First-principles data

HSE06 on r²SCAN+rVV10 geometries run on strontium-doped HfO₂, antipolar orthorhombic phase (Pbca), 6.25% of cation sites doped, 3.12% of oxygen sites vacant as compensation, stress-free, one quasi-random Hf30Sr2O62 cell (remark: not checked against measurements) finished: energy of the highest filled state with respect to the polar Pca2_1 phase's, with the anions as the alignment reference = -0.05 eV, E_CBM − E_CBM(polar Pca21 phase), aligned at the anions = 0.55 eV
HSE06 on r²SCAN+rVV10 geometries run on monoclinic P21/c ZrO₂ with 12.5% of the cation sites substituted by Nb and 3.12% left vacant for charge compensation, stress-free, one quasi-random Zr27Nb4O64 cell (remark: not checked against measurements) finished: energy of the highest filled state with respect to the polar Pca2_1 phase's, with the anions as the alignment reference = -0.09 eV, E_CBM − E_CBM(polar Pca21 phase), aligned at the anions = 0.05 eV